Relaxed structures from a DFT study of the gas-phase ligand exchange WO2Cl2 + AlH(CH3)2 → WH(O)2Cl + Al(CH3)2Cl

They can include metastable forms and fragments. Learned potentials proposed many of the starting structures.

The products' complex (1 Al, 2 C, 2 Cl, 7 H, 2 O and 1 W atoms, singlet), relaxed in ωB97X-D3(BJ):
15
pbc="F F F"
W -1.413 -0.872 -1.753
Cl -1.558 -0.975 0.847
Cl -3.33 0.315 -1.603
O 0.142 -0.135 -1.37
O -1.338 -1.158 -3.41
Al 0.402 0.188 0.466
C 1.889 -0.896 1.083
H 1.816 -1.933 0.717
H 1.924 -0.937 2.185
H 2.856 -0.489 0.742
C 0.044 2.063 0.819
H -0.073 2.256 1.899
H 0.862 2.711 0.46
H -0.884 2.399 0.327
H -1.34 -2.536 -1.41

The reactants' complex (1 Al, 2 C, 2 Cl, 7 H, 2 O and 1 W atoms, singlet), relaxed in ωB97X-D3(BJ):
15
pbc="F F F"
W 1.105 1.746 -0.781
Cl -0.126 3.52 0.016
Cl 1.313 2.746 -2.823
O 2.604 1.743 -0.034
O 0.765 0.068 -1.327
Al -0.194 -0.632 0.053
C 0.839 -1.812 1.192
H 0.852 -2.84 0.79
H 0.418 -1.87 2.21
H 1.886 -1.479 1.278
C -2.11 -0.577 -0.253
H -2.441 -1.437 -0.861
H -2.672 -0.617 0.695
H -2.42 0.337 -0.785
H 0.18 1.104 0.628

An intermediate (1 Al, 2 C, 2 Cl, 7 H, 2 O and 1 W atoms, singlet), relaxed in ωB97X-D3(BJ):
15
pbc="F F F"
W -0.106 -0.105 -2.382
Cl -1.86 0.402 -0.659
Cl -1.87 0.221 -3.818
O 1.063 0.995 -2.911
O 0.438 -1.664 -2.744
Al -0.082 0.061 0.705
C -0.225 -1.681 1.539
H -0.977 -1.675 2.346
H 0.733 -1.994 1.987
H -0.524 -2.455 0.814
C 0.564 1.76 1.372
H -0.095 2.152 2.165
H 1.574 1.667 1.804
H 0.611 2.519 0.574
H 0.756 -0.202 -0.792
